trigonal LiMnTiI6 (space group P312, trigonal), transition: Néel by r2SCAN+U+rVV10 fit to orders -> Curie-Weiss temperature by the fit to orders 5 K